Simulation summary

Formula	Space group	Functional	Remark	Energy of mixing from AgIn2Sn2 and CuIn2Sn2 in the Fmm2 structure [meV/atom]
CuAgIn4Sn4	Amm2	LDA	doubtful: it includes the strain energy of another functional's geometry	11.09